vacancy of B beside O on N's site in free-standing monolayer h-BN by dielectric-dependent range-separated hybrid r2SCAN (remark: an unsure charge correction; such values missed their lab check) => transition level above valence band (-1/-2) 7.51 eV, transition level relative to the vacuum level (-1/-2) -0.34 eV
aluminum nitride, Ga on the Al site paired with Ca on the Al site (GaAl–CaAl), charge 0, spin 1/2, about C1 symmetry, nucleus: Ga with 4 N at 1.91 to 1.95 Å, part of the defect, 1.95 Å from the atom with the most spin by r2SCAN on HSE06 geometries (remark: the isotropic part lacks core polarization; in a test radical the isotropic part was over 25% off the all-electron value) => isotropic ⁶⁹Ga hyperfine coupling a -91.0 MHz, axial ⁶⁹Ga hyperfine coupling b (A∥ = a + 2b) 2.29 MHz
diamond(100)-(2×1), with one H on each dimer atom, after replacing 15.8 H per nm² by Br, removal of one surface atom as CBr2(g), 1.01 nm² cell by rev-vdW-DF2//r2SCAN+rVV10 (remark: not checked against measurements; a rebuilt layer, which a real surface needn't reach; an upper bound; its electronic state is in doubt) => removal energy (at the easiest site found, with any ligands taken from the surface) 5.34 eV
4H-silicon carbide, P on the Si site paired with Mg on the Si site (PSi–MgSi), 4H polytype, charge +1, spin 1, on the quasi-cubic site of Si and the quasi-cubic site of Si, about C1 symmetry, nucleus: Mg with 4 C at 2.08 to 2.15 Å, part of the defect, 2.15 Å from the atom with the most spin by r2SCAN on HSE06 geometries => quadrupole coupling eQVzz/h of ²⁵Mg -12.2 MHz, net spin on the atom (in its Voronoi cell) 0.097 electrons